r²SCAN gives C₆Ta₅W (space group C2/m) a formation energy of -0.58 eV/atom.

HSE06 predicts that K2AgNiBr6 (space group R-3) (remark: doubtful: it includes the strain energy of another functional's geometry) has a formation energy of -1.10 eV/atom.